Calculated properties

Compound	System	Functional	Remark	Total energy relative to the perovskite end members (0.25 SrTiO3 + 0.75 YAlO3) [meV per formula unit]
Y/Al co-doped SrTiO3 perovskite (6 Y replacing Sr and 6 Al replacing Ti per 8 f.u.)	one quasi-random realization, no residual stress	LDA	not checked against measurements	147.3